Computed values

Task: estimate the PBEsol result for Pt6AuSb (Fm-3m).
Answer: density of states within about 0.2 eV of the Fermi level 0.850 states/eV per atom, shear modulus (Hill average) 44.04 GPa, Young's modulus (Hill average) 124.5 GPa, elastic constant C11 276.5 GPa, elastic constant C12 220.0 GPa and elastic constant C44 59.30 GPa

Task: estimate the LDA result for monoclinic Ni$_2$Pt$_2$V (#12).
Answer: density of states within about 0.2 eV of the Fermi level 1.350 states/eV per atom

Task: estimate the LDA result for tetragonal Cu$_4$RbS$_3$ (#123) (fixed KCu$_4$S$_3$ cell).
Answer: density of states within about 0.2 eV of the Fermi level 0.421 states/eV per atom

Q: What does r²SCAN+rVV10 give for ReMo2Se2Te4 (P-6m2)?
A: The density of states within about 0.2 eV of the Fermi level is 0.232 states/eV per atom.